Computed values

When the point defect Al_Si in Mg₂SnSiAs₄ in I4̄, No. 82 is calculated with r2SCAN+rVV10 with HSE06 band edges, the unpaired electrons (charge 0) is 1 and the unpaired electrons (charge -1) is 0.00. When the (101) facet of LiSrN in P4₂/mmc, No. 131 (a half-occupied layer of Li termination above Sr, from the bulk band edges) is calculated with r²SCAN, the ionization energy is 1.94 eV. We ran r2SCAN with HSE06 band edges on the point defect Oᵢ in Ge(SeO₃)₂ in P2₁/c, No. 14 (in the growth environment that most promotes this defect) (remark: further charges may be stable) and found that its formation energy with Fermi level in mid gap is 1.93 eV. When the point defect Nb_Zr in Sr₆ZrO₈ in Fm3̄m, No. 225 is calculated with DD-RSH-CAM, the transition level above valence band (+1/0) is 5.36 eV, the transition level below conduction band (+1/0) is 1.56 eV, the transition level above valence band (0/-1) is 6.17 eV, the transition level below conduction band (0/-1) is 0.75 eV, the transition level above valence band (-1/-2) is 6.59 eV and the transition level below conduction band (-1/-2) is 0.33 eV. We ran r²SCAN on the (101̄1) facet of PtPb in P6₃/mmc, No. 194 (Pt termination above Pb) and found that its work function is 4.59 eV. We ran r²SCAN on the (112̄6) facet of MgTiN₂ in R3̄m, No. 166 (N termination above MgTi, from the bulk band edges) and found that its electron affinity is 3.99 eV. We ran r2SCAN+U on the (100) facet of Sr₂Ti₆O₁₃ in C2/m, No. 12 (a half-occupied layer of O termination above Sr) and found that its tensile surface stress averaged over directions is -0.1 N/m. When the (0001) facet of La₅NiPb₃ in P6₃/mcm, No. 193 (La₃Pb₃ termination above La₂Ni) is calculated with r²SCAN, the work function is 3.33 eV. When the point defect C_Sb in PtSiSb in Pbca, No. 61 is calculated with r2SCAN with HSE06 band edges, the transition level above valence band (0/-1) is 0.00 eV and the transition level below conduction band (0/-1) is 0.38 eV. We ran r2SCAN with HSE06 band edges on the point defect F_O in alpha-LaB₃O₆ (Wyckoff site 8f, x = 0.2, y = 0.42, z = 0.5, optimal growth conditions for forming this defect) and found that its formation energy with Fermi level in mid gap is 0.69 eV. We ran r²SCAN on the (001) surface of Mg2SnSiP4 in I-4 (ending in half a plane of MgSn over 2 P) and found that its mean surface energy is 1.11 J/m², its filled surface states above valence top is 0.60 eV, its empty surface states below conduction bottom is 0.60 eV and its mean tensile surface stress averaged over directions is 1.3 N/m. When the (100) facet of CsCl-type YAg (Ag termination above Y and, on the other side, Y termination above Ag) is calculated with r²SCAN, the mean surface energy is 1.28 J/m² and the mean tensile surface stress averaged over directions is 0.7 N/m. We ran r²SCAN on the random-alloy phase of Ir₀.₂₅Rh₀.₇₅O₂ in P4₂/mnm, No. 136 and found that its mean sizes of spin moments in atomic spheres (Rh) is 0.22 μB, its mean sizes of spin moments in atomic spheres (Ir) is 0.17 μB and its mean sizes of spin moments in atomic spheres (O) is 0.08 μB. We ran r2SCAN+rVV10 with HSE06 band edges on Cl vacancy in C8H13CdCl2N5O4 in P-1 (site 2i at 0.49 0.65 0.1) and found that its zero phonon line (hole capture at charge -1) is 2.63 eV, its relaxation energy (hole capture at charge -1) is 1.27 eV, its mean phonon energy (hole capture at charge -1) is 44 meV, its classical barrier to nonradiative capture (hole capture at charge -1) is 0.37 eV, its emission peak if radiative (hole capture at charge -1) is 1.37 eV and its emission width at 300 K (hole capture at charge -1) is 0.67 eV. When the (001) facet of leiteite ZnAs₂O₄ (O termination above As₂O) is calculated with r2SCAN+rVV10, the theoretical gap at face is 3.95 eV. We ran r²SCAN on the (110) surface of GdMg3 in Fm-3m (ending in GdMg3 over GdMg3) and found that its surface energy is 0.90 J/m2.